Simulation summary

amorphous In-Ga-Zn-O (In:Ga:Zn = 5:1:3), Zn atom (bonded to 4 O; 1.76 Å from the defect) at an O vacancy (charge +2; the missing O was bonded to 2 In and 2 Zn; nearest metals Zn at 1.8 Å, Zn at 2.0 Å, In at 2.4 Å, In at 2.4 Å and Ga at 3.1 Å) by r2SCAN meta-GGA (remark: such values missed their lab check; a learned potential made the glass; includes a lasting rearrangement of the glass) -> ⁶⁷Zn quadrupolar coupling constant C_Q -22.8 MHz, asymmetry ηQ of the quadrupole coupling tensor 0.83
amorphous In-Ga-Zn-O (In:Ga:Zn = 1:3:6), Zn atom (bonded to 4 O; 3.79 Å from the defect) at an O vacancy holding one H (charge -1; as H on metal; the missing O was bonded to 1 In, 1 Ga and 2 Zn; nearest metals Zn at 1.9 Å, Zn at 2.0 Å, Ga at 2.0 Å, In at 2.2 Å and Zn at 2.8 Å) by HSE06 on r2SCAN geometries (remark: such values missed their lab check; a learned potential made the glass; it may ionize in a larger cell; metals trap two of the electrons, and in HSE06 such forms are almost never as stable as charge +1) -> ⁶⁷Zn quadrupolar coupling constant C_Q 27.6 MHz
amorphous Ga-Zn oxide (Ga:Zn = 2:1), Zn atom (neighbours O at 1.87, 1.94 and 2.01 Å; H at 1.63 Å; nearest metal Ga at 3.00 Å; 1.63 Å from the defect) at interstitial H (charge -1; as H on metal; nearest metals Zn at 1.6 Å, Zn at 1.7 Å, Zn at 2.8 Å, Ga at 3.0 Å and Zn at 3.1 Å) by r2SCAN meta-GGA (remark: such values missed their lab check; a learned potential made the glass; usually not the lowest form at this charge) -> ⁶⁷Zn quadrupolar coupling constant C_Q -14.3 MHz, asymmetry ηQ of the quadrupole coupling tensor 0.72
amorphous In-Ga-Zn-O (In:Ga:Zn = 1:1:2), Zn atom (bonded to 4 O; 3.89 Å from the defect) at an O vacancy holding one H (charge -1; as H on metal; the missing O was bonded to 1 Ga and 2 Zn; nearest metals Zn at 1.6 Å, Ga at 1.7 Å, Zn at 2.1 Å, Zn at 3.2 Å and Ga at 3.3 Å) by HSE06 on r2SCAN geometries (remark: such values missed their lab check; a learned potential made the glass; it may ionize in a larger cell; metals trap two of the electrons, and in HSE06 such forms are almost never as stable as charge +1) -> ⁶⁷Zn quadrupolar coupling constant C_Q 38.5 MHz